Computed values

| formula | case | functional | remark | E_seg (layer 6 → layer 3), negative if favorable [eV] |
|---|---|---|---|---|
| adsorbate-free GaN(10-10) | neutral O atom on N's site, 1.32 nm² surface cell | rev-vdW-DF2//r2SCAN+rVV10 | r2SCAN+rVV10 missed its lab check; the dopant has lost some of that site's bonds; the reference has a trapped carrier, so it depends on that one's depth | -0.60 |